First-principles data

Task: estimate the PET-OMat-S (machine-learned potential) result for RuIrCo intermetallic (P3m1) (+2% uniaxial deformation along [112̄0]).
Answer: E_strain 6.563 meV per atom and σ (uniaxial, tension positive) 7.760 GPa

Task: estimate the r2SCAN result for MoPt2-type VNi₂ (+2% uniaxial deformation along [100]) (remark: without LO-TO splitting).
Answer: highest phonon wavenumber at q = 0 (without LO–TO splitting) 275 cm⁻¹

Task: estimate the PBEsol result for GeSn₂N₄ (P2₁/m).
Answer: effective mass of electrons 0.13 mₑ

Q: What does LDA give for the cesium rubidium tantalum selenide Cs₂RbTaSe₈ (I4̄2m)?
A: The directionally averaged hole effective mass (harmonic mean) is 1.066 mₑ, the modulus of rigidity (Hill average) is 9.58 GPa, the VRH Young's modulus is 25.30 GPa, the c11 is 43.03 GPa and the c12 is 19.31 GPa.